With DFT (r2SCAN), we obtain for a Zn atom (bonded to 4 O; 3.46 Å from the defect) at interstitial H (charge -1; as H on metal; nearest metals Zn at 1.6 Å, Zn at 1.8 Å, Zn at 3.0 Å, Zn at 3.0 Å and Zn at 3.2 Å) in amorphous ternary oxide containing gallium and zinc in a mole ratio of 1 to 5 (remark: such values missed their lab check; a learned potential made the glass; usually not the lowest form at this charge) an electric quadrupole interaction constant C_Q(⁶⁷Zn) of 22.2 MHz and an EFG asymmetry parameter η of 0.41.
Calculations on Pt diffusion by exchange with a vacancy in orthorhombic Ni₂Si (dinickel silicide) (Pnma, no. 62) (Ni-site species + V_Ni pair, cell setting with b < a < c) with DFT (r2SCAN) yield a QTAIM charge of Pt in the ground-state configuration of -1.14 e, a magnetic moment of the platinum atom in the minimum-energy configuration of 0 μ_B, a defect-induced volume change upon relaxation, lowest-energy state of 2.4 Å3, a nearest platinum-silicon separation in the lowest-energy state of 2.38 angstrom and a nearest platinum-nickel separation in the lowest-energy state of 2.62 angstrom.